First-principles data

Formula & Space group & Case & Theory & Remark & Result \\
\hline
the aqueous cleavage of the Ge-O bond of Ge(OH)-OGeOH (a cluster model of GeO) by HF & - & 3 further explicit waters, etchant at 1 mol/L, associative path & PBE0-D3(BJ)/SMD//B3LYP-D4 & this method missed its lab check & Gibbs energy of the product complex relative to the separated reactants (25 °C) -23.4 kJ/mol \\
gaseous NF2Cl & - & name: chlorodifluoroamine & binary-encounter-Bethe (BEB) theory on G0W0 levels//ωB97X-D3(BJ) & not checked against measurements & electron energy at the peak of the ionization cross section 98 eV \\
Ta$_2$N (ditantalum nitride) & P$\bar{3}$1m & boron interstitial ($\mathrm{B_{i}}$), alternative low-energy site, B kicks out a host N atom and occupies its site, coordinated by 6 Ta and 1 N, 0.13 Å from the nearest ideal N position, with host N displaced off-lattice & DFT-r2SCAN & - & shortest B-Ta distance 2.16 Å; shortest B-N distance 2.62 Å \\
sapphire (aluminum oxide) & - & molybdenum-for-aluminum substitution ($\mathrm{Mo_{Al}}$), total spin moment of 3 μB in the 0 charge state and 2 μB in the -1 charge state & DFT-HSE06 & such energies were too low in their lab check & vertical emission energy if radiative (electron capture at charge 0) 0.36 eV; vertical photoionization energy (electron release from charge -1) 2.68 eV; vertical emission energy if radiative (hole capture at charge -1) 5.43 eV; vertical photoionization energy (hole release from charge 0) 7.75 eV \\
amorphous Si$_3$N$_4$ surface terminated with 4.3 NH$_2$ and 4.3 NH groups per nm² & - & band of the wag of NH2 bonded to Si (the higher in wavenumber of 2 such; one mode per cell) at the reacting site after the step N-H* + SiMe3(NMe2) → N-SiMe3* + HNMe2, cell area 1.2 nm² & DFT-PBEsol & not checked against measurements; one small patch, and a learned potential made the glass; the product may have lower forms; rough, from few k-points & infrared intensity (per cell, summed over both in-plane directions) 110 km/mol \\
AlAs:Sn (F-43m, N_Sn = 6.8×10²⁰ cm⁻³, 3.12% of Al sites) & - & neutral dopants on a regular lattice, r2SCAN cell of the dopant-free crystal, SOC off & LAK on r2SCAN geometries & the same calculation in HSE06 missed its lab check; its carriers are neither clearly free nor bound & calculated change in the band gap on doping (between the host-like band edges) -0.015 eV \\
Ge$_4$SeS$_3$ & P$\bar{1}$ & arsenic-for-sulfur substitution ($\mathrm{As_{S}}$), ordered alloy phase, 2i site with 3 Ge in the first coordination shell, ⟨d⟩ = 2.44 Å, atoms exchanged with pure-element reservoirs & rev-vdW-DF2 with HSE06 band edges & not checked against measurements & formation energy with Fermi level in mid gap 1.04 eV; most stable charge with Fermi level in mid gap -1 e \\
diamond-cubic germanium & Fd$\bar{3}$m & substitutional iridium ($\mathrm{Ir_{Ge}}$), charge-neutral, 1 unpaired spin & DFT-HSE06 & from a small supercell, whose images affect the defect strongly & on-site force constant of Ir (softest direction) 16.4 eV/Å²; on-site force constant of Ir (intermediate direction) 16.4 eV/Å²; on-site force constant of Ir (stiffest direction) 18.3 eV/Å² \\
HfSiO$_4$ (hafnium silicate) & I4$_1$/amd & aluminum–yttrium defect pair ($\mathrm{Al_{Si}}$–$\mathrm{Y_{Hf}}$), charge -1, spin 1/2, about Cs symmetry, nucleus: Hf with 8 O at 2.02 to 2.30 Å, 4.47 Å from the atom with the most spin & r2SCAN on HSE06 geometries & - & net spin on the atom (in its Voronoi cell) -0.001 electrons \\
oxygen-vacancy–hydrogen complex near the interface of a-Al$_2$O$_3$-capped β-Ga$_2$O$_3$($\bar{2}$01) & - & z = 5.0 Å into amorphous Al$_2$O$_3$, with z = 0 at interface 1 & DFT-r2SCAN & one site in one model; a lower structure may be missing; the passivant doesn't stay bonded at the defect; not checked against measurements & passivation reaction energy (negative if exothermic) exchanging atoms with H2 molecules (Fermi level at mid-gap of β-Ga2O3) -0.29 eV \\
Si$_{36}$O$_{75}$H$_6$ model of amorphous SiO$_2$ with a 1:6 OH-to-Si ratio & - & reaction Si-O + CH3OH → Si-OCH3 + H-O of one molecule with one Si-O bond, with the molecule sitting beside a single 1.61 Å bond picked because its product lies low, unreacted, with 4 O on the attacked Si and 2 Si on the leaving O at 141° to the bond & r2SCAN+rVV10 & the glass is a bond-switching model & distance from the attacked Si to the leaving O 1.68 Å; distance from the attacked Si to the molecule's O 1.97 Å; distance from the molecule's O to the transferred H 0.99 Å; distance from the leaving O to the transferred H 2.31 Å \\
Ag monomer at an A step (square microfacet) on Rh(111) & - & - & transition-state theory on PBEsol & the same calculation in r2SCAN+rVV10 missed its lab check on barriers & rate per path of hopping on the terrace (25 °C) 3.9e+10 s⁻¹ \\
amorphous Ga-Zn oxide (Ga:Zn = 1:1) & - & O atom (bonded to 1 Ga and 2 Zn; 3.51 Å from the defect) at an O vacancy (charge +2; the missing O was bonded to 2 Ga and 1 Zn; nearest metals Ga at 2.7 Å, Ga at 3.2 Å, Ga at 3.3 Å, Zn at 3.4 Å and Ga at 3.5 Å) & LAK on r2SCAN geometries & such values missed their lab check; a learned potential made the glass; includes a lasting rearrangement of the glass & quadrupole coupling C_Q of ¹⁷O 3.88 MHz \\
HfO2 & Pca21 & Al on Hf's site next to F on O's site, charge -1, spin 1/2, on the O site with 3 Hf at a mean 2.10 Å, about C1 symmetry, nucleus: F with 1 Al at 1.94 Å and 2 Hf at 2.40 to 2.47 Å, part of the defect, 2.47 Å from the atom with the most spin & r2SCAN on HSE06 geometries & this charge is never the stable one; the electron may be partly the host's own & net spin on the atom (in its Voronoi cell) 0.063 electrons \\
Mo$_3$Si (trimolybdenum silicide) & Pm$\bar{3}$n & lanthanum-for-molybdenum substitution ($\mathrm{La_{Mo}}$) & DFT-r2SCAN & not checked against measurements & solution energy (against bulk La and bulk Mo) 3.96 eV \\
non-crystalline Nb$_2$O$_5$ & - & one Kr atom, at one cell's bottleneck, in a ring of 6 Nb and 6 O atoms, centred 2.06 Å from the nearest atom of the undisturbed glass, closest contact Kr to O 2.77 Å & r2SCAN+rVV10 & a learned potential made the glass; bonds of the glass change & length of the hop over the barrier 6.8 Å; largest net move of an atom of the glass in the hop over the barrier 0.6 Å; barrier of that single hop from its shallower side (at coarser settings) 1.33 eV; barrier of that single hop from its deeper side (at coarser settings) 1.65 eV \\